iridium interstitial in amorphous TiO$_2$, net charge +1, mean of the cells by DFT-r2SCAN (remark: a learned potential made the glass) => q$_{Bader}$(Ir) at the migration saddle 0.72 e, net spin moment at the transition state of migration 0.0 Bohr magnetons, d$_{NN}$(Ir) at the migration transition state 1.98 Å, E$_{strain}$ of the glass (transition state of migration) 2.55 eV
AlTi$_2$N (P6$_3$/mmc), Ir$_{Al}$ by DFT-r2SCAN => QTAIM atomic charge q(Ir) -3.01 e, Ir site moment, m(Ir) 0 Bohr magnetons, relaxation volume ΔV$_{rel}$ -1.8 Å³, shortest Ir-Ti interatomic distance 2.82 Å, shortest Ir-Al interatomic distance 2.87 Å
pristine Ir(111), surface Ir atom (bonded to 9 Ir, and to W of the adsorbate; 0.3 Å above the adsorbate-free surface's top heavy atom) beside intact adsorbed WCl6, adsorbed at an areal density of 0.98/nm² by r²SCAN on r²SCAN+rVV10 geometries (remark: at best metastable, as a reacted form is lower) => net Bader charge of the iridium atom in the ground state -0.28 e, Bader charge on core-ionised Ir, counting the hole's positive charge -0.41 e
iridium interstitial in amorphous ZrO$_2$, net charge -1, mean of per-cell minimum-energy sites by DFT-r2SCAN (remark: a learned potential made the glass) => Bader effective charge of Ir, positive for electron loss -0.34 e, total spin moment M$_{tot}$ 0.0 Bohr magnetons
iridium interstitial in amorphous Zr$_2$Al$_2$O$_7$, net charge -1, mean of per-cell minimum-energy sites by DFT-r2SCAN (remark: a learned potential made the glass) => Bader effective charge of Ir, positive for electron loss -0.47 e, total spin moment M$_{tot}$ 0.0 Bohr magnetons
Al$_3$Ti (I4/mmm), vacancy-mediated migration of iridium, starting from Ir_Al + V_Al, lowest-energy pair with Ir moved to the Ti site by DFT-r2SCAN => Bader charge on Ir at the saddle point -2.68 e, Ir magnetic moment at the saddle point 0 Bohr magnetons, relaxation volume ΔV$_{rel}$ at the transition state -7.2 Å³, minimum Ir-Al distance at the transition state 2.57 Å, minimum Ir-Ti distance at the transition state 2.59 Å
Ni$_3$Si (Pm$\bar{3}$m), vacancy-mediated migration of iridium, substituting for Ni, as a complex with a vacant Ni site by DFT-r2SCAN => net atomic charge of Ir from Bader analysis, lowest-energy state -1.20 e, Ir magnetic moment in the lowest-energy configuration 0.04 Bohr magnetons, relaxation volume in the lowest-energy state 2.2 Å³, shortest Ir–Si interatomic distance in the most stable configuration 2.48 Å, shortest Ir–Ni interatomic distance in the most stable configuration 2.52 Å
MoP (P-6m2), Ir on P's site by DFT-r2SCAN => QTAIM atomic charge q(Ir) -0.82 e, Ir site moment, m(Ir) 0 Bohr magnetons, relaxation volume ΔV$_{rel}$ 6.6 Å³, shortest Ir-Mo interatomic distance 2.55 Å, shortest Ir-P interatomic distance 3.10 Å